Calculated properties

| Crystal | Space group | Case | Functional | Calculated minimum direct energy gap [eV] |
|---|---|---|---|---|
| Bi2 I4 O13 | P2<sub>1</sub>2<sub>1</sub>2<sub>1</sub>, orthorhombic | using the r²SCAN-relaxed structure | G₀W₀@r2SCAN, plus r2SCAN's shift by spin-orbit coupling | 4.65 |